Simulation summary

* tetragonal Cd₄SSe₂Te [I4̄]: PET-OMat-S (machine-learned potential) G_Hill 14.86 GPa, Young's modulus (Voigt–Reuss–Hill average) 40.07 GPa, C11 55.86 GPa, C12 38.40 GPa, C13 38.00 GPa, C33 54.93 GPa
* monoclinic Sc₂AlIn₃Se₆ [Cm]: DFT (PBEsol) G_Hill 24.87 GPa, Young's modulus (Voigt–Reuss–Hill average) 63.48 GPa, highest Γ-point phonon frequency of the simulation cell 290.4 cm-1, E_mix (ref. ScInSe₂ and AlInSe₂, both R3m) 20.46 meV/atom, Poisson's ratio (Hill) 0.276, polycrystalline longitudinal sound velocity 3.852 km/s
* monoclinic calcium pyrovanadate (Ca₂V₂O₇) [C2/m]: DFT (r2SCAN) G_Hill 31.88 GPa, Young's modulus (Voigt–Reuss–Hill average) 84.37 GPa, highest Γ-point phonon frequency of the simulation cell 937.2 cm-1, Poisson's ratio (Hill) 0.323, polycrystalline longitudinal sound velocity 6.385 km/s, transverse wave speed cT in a polycrystalline solid 3.262 km/s
* tetragonal CoPt₂Cu [P4/mmm]: SevenNet-0 (machine-learned potential) G_Hill 52.01 GPa, Young's modulus (Voigt–Reuss–Hill average) 142.0 GPa, C11 274.5 GPa, C12 122.0 GPa, C13 143.0 GPa, C33 223.7 GPa
* hexagonal Zn₃STe₂ [P6₃mc]: Stillinger-Weber (force field) G_Hill 31.96 GPa, Young's modulus (Voigt–Reuss–Hill average) 84.96 GPa, C11 146.2 GPa, C12 73.81 GPa, C13 51.72 GPa, C33 112.0 GPa
* Mg3Pt2ZnGa3 [P-62m]: PET-MAD-S 1.6 (machine-learned potential) G_Hill 50.27 GPa, Young's modulus (Voigt–Reuss–Hill average) 127.0 GPa, C11 179.6 GPa, C12 61.99 GPa, C13 57.77 GPa, C33 112.4 GPa
* NbNiCd [F-43m]: MACE-MPA-0 (machine-learned potential) G_Hill 39.85 GPa, Young's modulus (Voigt–Reuss–Hill average) 109.0 GPa, C11 217.5 GPa, C12 98.40 GPa, C44 30.30 GPa, Poisson's ratio (Hill) 0.368
* orthorhombic MnPt₅ [Cmmm]: PET-OMat-S (machine-learned potential) G_Hill 62.10 GPa, Young's modulus (Voigt–Reuss–Hill average) 168.1 GPa, Poisson's ratio (Hill) 0.353, polycrystalline longitudinal sound velocity 3.833 km/s, transverse wave speed cT in a polycrystalline solid 1.827 km/s, elastic Debye temperature θD 246.3 K
* trigonal AgCuAl₄ [P3m1]: PET-OMAD-S (machine-learned potential) G_Hill 28.78 GPa, Young's modulus (Voigt–Reuss–Hill average) 78.07 GPa, C11 133.6 GPa, C12 67.12 GPa, C13 66.43 GPa, C33 147.3 GPa
* tetragonal Ag₄Li₂InGa [P4/mmm]: PET-OMat-S (machine-learned potential) G_Hill 24.55 GPa, Young's modulus (Voigt–Reuss–Hill average) 64.93 GPa, Poisson's ratio (Hill) 0.323, polycrystalline longitudinal sound velocity 3.523 km/s, transverse wave speed cT in a polycrystalline solid 1.804 km/s, elastic Debye temperature θD 232.5 K
* rocksalt barium monoselenide: DFT (PBEsol) G_Hill 22.80 GPa, Young's modulus (Voigt–Reuss–Hill average) 57.55 GPa, C11 93.52 GPa, C12 13.78 GPa, C44 15.39 GPa
* delafossite AgAlO2 [R-3m]: DFT (PBEsol) (remark: doubtful: it relaxed to a cell whose proportions differ from the given one's by over 8%) G_Hill 64.50 GPa, Young's modulus (Voigt–Reuss–Hill average) 171.9 GPa, Poisson's ratio (Hill) 0.333
* tetragonal Sc₃FeRh₂ [P4/mmm]: PET-OMat-S (machine-learned potential) G_Hill 55.56 GPa, Young's modulus (Voigt–Reuss–Hill average) 145.1 GPa, C11 221.8 GPa, C12 72.69 GPa, C13 76.29 GPa, C33 224.4 GPa
* trigonal LiYSeTe [P3m1]: PET-MAD-S 1.6 (machine-learned potential) G_Hill 13.76 GPa, Young's modulus (Voigt–Reuss–Hill average) 36.53 GPa, C11 70.71 GPa, C12 22.96 GPa, C13 20.60 GPa, C33 51.34 GPa
* tetragonal Ag₄NiAu [P4/mmm]: MACE-MPA-0 (machine-learned potential) G_Hill 29.60 GPa, Young's modulus (Voigt–Reuss–Hill average) 80.59 GPa, C11 146.0 GPa, C12 61.45 GPa, C13 87.99 GPa, C33 107.7 GPa
* tetragonal Sc₂TiZn [P4/mmm]: MACE-MPA-0 (machine-learned potential) G_Hill 39.82 GPa, Young's modulus (Voigt–Reuss–Hill average) 101.5 GPa, C11 139.3 GPa, C12 23.04 GPa, C13 64.82 GPa, C33 89.80 GPa
* HfSeH2 [R3m]: vdW-DF-cx G_Hill 77.85 GPa, Young's modulus (Voigt–Reuss–Hill average) 191.5 GPa, C11 252.4 GPa, C12 71.68 GPa, C13 40.59 GPa
* cubic MgZrIrGa [F4̄3m]: PET-OMAD-S (machine-learned potential) G_Hill 34.18 GPa, Young's modulus (Voigt–Reuss–Hill average) 94.74 GPa, C11 149.3 GPa, C12 132.9 GPa, C44 78.84 GPa, Poisson's ratio (Hill) 0.386
* In4BPSb4 [R3m]: PET-OMAD-S (machine-learned potential) G_Hill 20.88 GPa, Young's modulus (Voigt–Reuss–Hill average) 54.96 GPa, C11 74.12 GPa, C12 32.52 GPa, C13 33.63 GPa, C33 106.2 GPa
* tetragonal Ag₂HgGeTe₄ [I4̄]: DFT (PBEsol) G_Hill 14.57 GPa, Young's modulus (Voigt–Reuss–Hill average) 39.61 GPa, C11 59.24 GPa, C12 40.56 GPa, C13 41.42 GPa, C33 57.42 GPa
* stannite-type CZGeSe: DFT (PBEsol) G_Hill 28.46 GPa, Young's modulus (Voigt–Reuss–Hill average) 75.14 GPa, C11 93.14 GPa, C12 57.14 GPa, C13 58.27 GPa, C33 92.54 GPa
* Nb2Ni2SiGe [Imma]: MACE-MPA-0 (machine-learned potential) G_Hill 82.58 GPa, Young's modulus (Voigt–Reuss–Hill average) 216.9 GPa, highest Γ-point phonon frequency of the simulation cell 389.4 cm-1, E_mix (ref. NbNiSi and NbNiGe, both P4/nmm) 2.920 meV/atom, Poisson's ratio (Hill) 0.314, polycrystalline longitudinal sound velocity 6.209 km/s
* hexagonal Zr₆Si₂P [P6̄2m]: PET-MAD-S 1.6 (machine-learned potential) G_Hill 60.07 GPa, Young's modulus (Voigt–Reuss–Hill average) 153.1 GPa, C11 189.2 GPa, C12 71.64 GPa, C13 84.11 GPa, C33 160.2 GPa
* rhombohedral CsLaTe₂ [R3m]: MACE-MPA-0+D3(BJ) (machine-learned potential) G_Hill 14.44 GPa, Young's modulus (Voigt–Reuss–Hill average) 36.67 GPa, C11 44.92 GPa, C12 17.30 GPa, C13 16.05 GPa, C33 50.21 GPa
* PbAg2SiSTe3 [Cm]: MACE-MPA-0 (machine-learned potential) G_Hill 7.50 GPa, Young's modulus (Voigt–Reuss–Hill average) 20.53 GPa, Poisson's ratio (Hill) 0.369, polycrystalline longitudinal sound velocity 2.444 km/s, transverse wave speed cT in a polycrystalline solid 1.114 km/s, elastic Debye temperature θD 120.7 K
* NaGeAs [R3m]: PET-OMat-S (machine-learned potential) G_Hill 20.35 GPa, Young's modulus (Voigt–Reuss–Hill average) 50.70 GPa, C11 80.90 GPa, C12 19.70 GPa, C13 14.43 GPa, C33 49.50 GPa
* rhombohedral CaZnAsI [R3̄m]: PET-OMat-S+D3(BJ) (machine-learned potential) G_Hill 19.94 GPa, Young's modulus (Voigt–Reuss–Hill average) 49.90 GPa, C11 81.15 GPa, C12 23.09 GPa, C13 13.07 GPa, C33 50.61 GPa
* monoclinic Pb₆S₅Te [C2/m]: DFT (PBEsol) G_Hill 29.47 GPa, Young's modulus (Voigt–Reuss–Hill average) 75.12 GPa, Poisson's ratio (Hill) 0.274, polycrystalline longitudinal sound velocity 3.474 km/s, transverse wave speed cT in a polycrystalline solid 1.937 km/s
* rhombohedral HgHfF₆ [R3̄]: DFT (PBEsol) G_Hill 7.16 GPa, Young's modulus (Voigt–Reuss–Hill average) 14.77 GPa, C11 13.93 GPa, C12 -5.75 GPa, C13 5.50 GPa
* tetragonal Si₃GeS₈ [I4̄2m]: MACE-MPA-0+D3(BJ) (machine-learned potential) G_Hill 15.20 GPa, Young's modulus (Voigt–Reuss–Hill average) 38.30 GPa, highest Γ-point phonon frequency of the simulation cell 567.6 cm-1, E_mix (ref. GeS₂ and SiS₂, both P42/nmc) -4.167 meV/atom, Poisson's ratio (Hill) 0.260
* B20 rhodium monosilicide: PET-OMAD-S (machine-learned potential) G_Hill 82.33 GPa, Young's modulus (Voigt–Reuss–Hill average) 220.5 GPa, C11 326.7 GPa, C12 178.7 GPa, C44 88.42 GPa, Poisson's ratio (Hill) 0.339
* MgY3N [Pmmm]: PET-OMat-S (machine-learned potential) G_Hill 33.13 GPa, Young's modulus (Voigt–Reuss–Hill average) 83.09 GPa, Poisson's ratio (Hill) 0.254, polycrystalline longitudinal sound velocity 4.848 km/s, transverse wave speed cT in a polycrystalline solid 2.785 km/s, elastic Debye temperature θD 320.5 K